Formula; System; Theory; Remark; Result
a regular Si-N bond near the interface of Si3N4 on Si(001); 1.8 Å into the amorphous Si3N4 from interface 1, total charge 0, reaction: among the atoms of Si-N + H2O, a step that breaks Si-N and O-H and forms Si-O and N-H; r²SCAN+rVV10; "one path at one site in one model; not checked against measurements"; "energy of the initial state relative to the neutral site alone and H2O in the gas -0.04 eV; energy of the final state relative to the neutral site alone and H2O in the gas -0.20 eV"
a regular Si-O bond near the interface of SiO2 on Si0.75Ge0.25(001) strained to Si; 0.8 Å into the amorphous SiO2 from interface 1, total charge 0, reaction: Si-O + H2O → Si-OH + H-O; DFT-r2SCAN; "one path at one site in one model; the bonds that change differ from those named; not checked against measurements"; "energy of the initial state relative to the neutral site alone and H2O in the gas -0.21 eV; energy of the transition state relative to the neutral site alone and H2O in the gas 1.87 eV; energy of the final state relative to the neutral site alone and H2O in the gas 1.36 eV"
O vacancy near the interface of SiO₂ on the ±c polar faces of 4H-SiC; 1.2 Å into the amorphous SiO2 from interface 2, the C face, (000-1), of 4H-SiC against SiO2, total charge 0, reaction: Si-Si + H2O → Si-OH + H-Si; DFT-r2SCAN; "one path at one site in one model; not checked against measurements"; "energy of the initial state relative to the neutral site alone and H2O in the gas -0.50 eV; energy of the final state relative to the neutral site alone and H2O in the gas -2.80 eV"
O vacancy near the o-HfO₂(100)/a-SiO₂ interface; 1.9 Å into the amorphous SiO2 from interface 1, total charge 0, reaction: Si-Si + H2O → Si-OH + H-Si; DFT-r2SCAN; "one path at one site in one model; the bonds that change differ from those named; not checked against measurements"; "energy of the initial state relative to the neutral site alone and H2O in the gas -0.78 eV; energy of the transition state relative to the neutral site alone and H2O in the gas 1.40 eV; energy of the final state relative to the neutral site alone and H2O in the gas -0.31 eV"
O vacancy near the interface of HfO2/SiO2 on Si(001) (model 2); 2.6 Å into the amorphous SiO2 from interface 1, the upper (001) face of Si against SiO2, total charge 0, reaction: Si-Si + H2O → Si-OH + H-Si; r²SCAN+rVV10; "one path at one site in one model; may include a change elsewhere in the stack; not checked against measurements"; "energy of the initial state relative to the neutral site alone and H2O in the gas -0.42 eV; energy of the transition state relative to the neutral site alone and H2O in the gas 0.53 eV; energy of the final state relative to the neutral site alone and H2O in the gas -2.92 eV"
regular Ge-O bond near the interface of GeO₂ on Ge(001); 1.4 Å into the amorphous GeO2 from interface 1, total charge 0, reaction: among the atoms of Ge-O + H2O, a step that breaks Ge-O and O-H and forms Ge-O and O-H; DFT-HSE06; "one path at one site in one model; not checked against measurements"; "energy of the initial state relative to the neutral site alone and H2O in the gas -0.01 eV; energy of the final state relative to the neutral site alone and H2O in the gas 0.29 eV"